Calculated properties

crystal  space group  system  theory  remark  result
Ta14W13MoO76Te  R3  -  r²SCAN+rVV10  -  ΔEf -2.61 eV atom⁻¹
RaSn2O5  Cmce  (001) surface  HSE06, as a correction to r²SCAN  the crystal distorts in a learned potential  HSE06 electron affinity 3.24 eV; HSE06 ionization potential of the most stable surface 6.42 eV